| Crystal | Symmetry | System | Theory | Remark | Result |
|---|---|---|---|---|---|
| tetragonal Mg$_{3}$ZrIr$_{4}$ | P4/mmm, no. 123 | neutral missing Mg atom (V$_{\mathrm{Mg}}$) (site 3 of 3), simulation box of 32 atoms | DFT-PBEsol | - | electronic DOS in a window of about ±0.4 eV centered on the Fermi energy 0.524 states/eV per atom |
| monoclinic TaRh$_{2}$ | C2/m, no. 12 | - | hybrid DFT (HSE06) | - | electronic DOS in a window of about ±0.4 eV centered on the Fermi energy 0.644 states/eV per atom |
| Ti4CuGaN2 | P-6m2 | Au substituting for Cu, 1 in 4 | optB86b-vdW | - | electronic DOS in a window of about ±0.4 eV centered on the Fermi energy 0.564 states/eV per atom |
| beta-wolfram | - | substitutional Zr (Zr$_{\mathrm{W}}$) (12-fold site), on 1 of 32 sublattice sites | DFT (r2SCAN) | - | electronic DOS in a window of about ±0.4 eV centered on the Fermi energy 0.443 states/eV per atom |
| monoclinic Y$_{3}$Ru$_{3}$Ga$_{8}$ | C2/m, no. 12 | Ca substitutional on Y (Ca$_{\mathrm{Y}}$) (16-fold site), on 1 of 6 sublattice sites | DFT (r2SCAN) | - | electronic DOS in a window of about ±0.4 eV centered on the Fermi energy 0.480 states/eV per atom |
| tetragonal Mg$_{2}$TiIr$_{5}$B$_{2}$ | P4/mbm, no. 127 | Ta substitutional on Ti (Ta$_{\mathrm{Ti}}$), on 1 of 4 sublattice sites | r2SCAN+SOC | - | electronic DOS in a window of about ±0.4 eV centered on the Fermi energy 0.184 states/eV per atom |
| orthorhombic Cr$_{3}$PtAu$_{4}$ | Cmmm, no. 65 | - | hybrid DFT (HSE06) | not the ground state | electronic DOS in a window of about ±0.4 eV centered on the Fermi energy 0.351 states/eV per atom; degree of spin polarisation around E$_{F}$ 40.45 %; maximum site-projected spin moment 4.092 μ_B; Cr$_{3}$Pt$_{5}$–Cr$_{3}$Au$_{5}$ mixing energy (Cmmm endmembers as reference) 23.84 meV/atom |
| rhombohedral Pd$_{8}$AuSn$_{6}$ | R-3, no. 148 | neutral missing Pd atom (V$_{\mathrm{Pd}}$) (8-fold site), simulation box of 30 atoms | DFT (LDA) | - | electronic DOS in a window of about ±0.4 eV centered on the Fermi energy 0.408 states/eV per atom |